r2SCAN run on AgLiSe in Fddd, no. 70 finished: volume = 20 Å³/atom